First-principles data

[r2SCAN+rVV10] cubic RuAuBe2(100) surface [Fm-3m]: surface formation energy = 2.71 J m⁻²
[r2SCAN] tetragonal TbCoSi3 [I4mm]: cell volume per atom = 15.5 Å³/atom
[r2SCAN] orthorhombic MgTi5O11 [Cmc21]: E_f = -3.24 eV atom⁻¹
[HSE06+D3] chalcopyrite CuGaTe2 [I-42d]: calculated energy gap = 1.57 eV [experiment: band gap = 1.23 eV (chalcopyrite)]
[perturbation theory (r2SCAN)] trigonal Mg2Ga2Te2S3 [P-3m1], temperature: 600, bands: hse06, carriers: holes, doping: 19: high-frequency dielectric constant ε∞ used in the AMSET calculation = 6.5
[HSE06] CuMg2InSe4 [Cm]: net spin moment = 0.00 Bohr magnetons per atom
[r2SCAN] triclinic ordered Hf0.75Ti0.25O2(-112) surface [P-1]: surface formation energy = 1.12 J m⁻²
[r2SCAN+U] 3R-CuGaO2: κL along a at 300 K (BTE, r2SCAN+U) = 23.21 W/(m K), b-axis κL at 300 K from the phonon BTE with r2SCAN+U = 23.21 W/(m K), κL along c at 300 K (r2SCAN+U, phonon BTE) = 37.80 W/(m K), lattice thermal conductivity along the most conductive direction at 300 K (BTE, r2SCAN+U) = 37.80 W/(m K), phonon mean free path at 50% cumulative lattice thermal conductivity at 300 K (BTE, r2SCAN+U) = 99.7 nm, average lattice thermal conductivity of the isotopically pure crystal at 300 K (BTE, r2SCAN+U) = 28.56 W/(m K)
[r2SCAN] trigonal Ba3Ga3NbSi2O14(11-21) surface [P321]: surface formation energy = 1.07 J m⁻²
[HSE06 with spin-orbit coupling where it matters, averaged at 300 K] ottemannite Sn2S3 [Pnma]: avg. mh* at the HSE06 level = 0.83 m0
[Boltzmann equation in r2SCAN] monoclinic Lu2UO6 [P2/c], temperature: 300: average κL at 300 K (BTE, r2SCAN) = 4.10 W/(m K), lattice contribution to the thermal conductivity along the least conducting axis at 300 K, calculated by solving the BTE with the r²SCAN functional = 3.58 W/(m K), κph anisotropy ratio (max/min, 300 K, r2SCAN-BTE) = 1.36, mean ratio of phonon line width to phonon frequency at 300 K (DFT-BTE, r2SCAN) = 3.83 %
[Boltzmann equation in r2SCAN] trigonal CaZn2N2 [P-3m1]: off-diagonal share of the lattice thermal conductivity at 300 K from r2SCAN Boltzmann transport = 2.52 %, κph anisotropy ratio (max/min, 300 K, r2SCAN-BTE) = 1.27, lattice contribution to the thermal conductivity along the least conducting axis at 300 K, calculated by solving the BTE with the r²SCAN functional = 8.15 W/(m K), average frequency-normalised phonon broadening at 300 K at the r2SCAN level = 2.7 %, average κL (r2SCAN, 300 K) = 9.62 W/(m K)
[Boltzmann equation in r2SCAN+U] Cu2NiTeO6 [Ibca], temperature: 300 (remark: without scattering by spins): r2SCAN+U direction-averaged lattice thermal conductivity κL at 300 K = 1.66 W/(m K), minimum over directions of the lattice thermal conductivity κl at 300 K from Boltzmann transport using r2SCAN with a Hubbard U correction = 1.63 W/(m K), κ_lat anisotropy ratio (max/min) at 300 K from BTE calculations using r2SCAN with a Hubbard U correction = 1.04
[r2SCAN] orthorhombic Mn3OF5 [Cmmm]: ρ = 4.13 g/cm^3, E_compound − E_competing phases = 28 meV atom⁻¹, cohesion energy = 4.60 eV atom⁻¹
[r2SCAN] hexagonal CaAuP(10-12) surface [P63/mmc]: surface formation energy = 0.79 J m⁻²
[r2SCAN] calcium-ferrite-type CaGa2O4: calculated energy gap = 4.06 eV
[r2SCAN] cubic Bi12O16(AsO4) [I23]: E_f = -1.30 eV atom⁻¹
[optB86b-vdW] orthorhombic HoGa [Cmcm] (remark: 4f moments left out): net spin moment = 0.00 Bohr magnetons per atom
[r2SCAN] orthorhombic Ca2Ni2In [Cmmm] (remark: the magnetic order is undecided): maximum atomic magnetic moment μ_max = 0.12 μ_B, saturation magnetization = 0.02 T, absolute spin polarisation at the Fermi level = 6 %, E(lowest non-FM order) − E(FM) = 0.0 meV per magnetic atom
[Boltzmann equation in PET-MAD, on a structure that the potential relaxed and DFT didn't] tetragonal AgGaS2 [I-42d], temperature: 300: Tr(κL)/3 at 300 K (BTE, ML interatomic potential) = 0.87 W/(m K), κph at 300 K along the most thermally conductive direction, from the BTE using a machine learning potential (MLP) = 0.88 W/(m K), phonon thermal conductivity κph in the direction where it is lowest, from the Boltzmann equation with an ML potential at 300 K = 0.86 W/(m K), κL anisotropy (max/min) at 300 K from the phonon BTE with an ML potential = 1.03, directionally averaged lattice thermal conductivity κL of the isotopically pure crystal at 300 K from the phonon BTE with an ML potential = 0.88 W/(m K), average fractional linewidth Γ/ω at T = 300 K from the phonon BTE with an ML potential = 4.06 % [experiment: thermal conductivity = 1.4 W/(m K) (chalcopyrite)]
[HSEsol] orthorhombic ScSbTe [Pnma]: calculated min. direct gap = 0.78 eV, calculated energy gap including spin-orbit interaction = 0.15 eV, ρ = 6.67 g/cm^3, E_compound − E_competing phases = 41 meV atom⁻¹
[AMSET without the carriers' screening of phonons (r2SCAN's bands fitted to HSE06's, with spin-orbit coupling)] tetragonal Li2MgHfS4 [I-4m2]: POP share of the total electron scattering rate at 600 K (pure crystal) = 99 %, AMSET n-type PF_best/PF_worst at 600 K and the optimal doping for the best axis = 459.2, AMSET power factor at 600 K and optimal electron doping along the most favourable axis = 8.2 μW/(cm K²), electrical conductivity σ calculated with AMSET for 10¹⁹ cm⁻³ electron doping at 600 K = 20 S/cm, AMSET carrier mobility at an n-type doping level of 10¹⁹ cm⁻³ and T = 600 K = 13 cm² V⁻¹ s⁻¹
[r2SCAN] Mg5Ag3 [I4/mcm]: cell volume per atom = 19.2 Å³/atom
[r2SCAN] orthorhombic Zr2TiC3 [Immm]: cell volume per atom = 12.2 Å³/atom
[r2SCAN] triclinic Sn3WO6 [P1]: ρ = 6.64 g/cm^3, E_compound − E_competing phases = 99 meV atom⁻¹, cohesion energy = 5.16 eV atom⁻¹
[r2SCAN+rVV10] monoclinic Ag2CdGeTe3Se [Cm]: ρ = 5.95 g/cm^3, E_compound − E_competing phases = 27 meV atom⁻¹, cohesion energy = 2.95 eV atom⁻¹
[r2SCAN] tetragonal BaCdSbF [P4/nmm]: ρ = 6.21 g/cm^3, E_compound − E_competing phases = -24 meV atom⁻¹, cohesion energy = 3.66 eV atom⁻¹
[r2SCAN+U] tetragonal SrNi2(AsO4)2 [I41cd]: calculated min. direct gap = 3.72 eV
[HSE06] Si2Se [Pmmn]: calculated min. direct gap = 0.20 eV
[r2SCAN+rVV10] orthorhombic Tl2Ag2GeTe4(010) surface [Fmm2]: valence band maximum below the vacuum level = 4.55 eV
[r2SCAN] Ba2YMoO6 [Fm-3m]: incompressibility = 149 GPa
[r2SCAN+rVV10] monoclinic ordered ZrSe0.5S2.5 [Pm]: ρ = 4.06 g/cm^3, E_compound − E_competing phases = 3 meV atom⁻¹, cohesion energy = 5.17 eV atom⁻¹